{"compound": "Sr11Ru4O24", "space_group": "I41/a", "method": "DFT (r2SCAN)", "electrons per atom (filled shells, Ru 4d)": 5.3, "band centre from the valence band top (filled shells, Ru 4d) [eV]": -5.19, "electrons per atom (filled shells, O 2p)": 5.0, "band centre from the valence band top (filled shells, O 2p) [eV]": -2.41}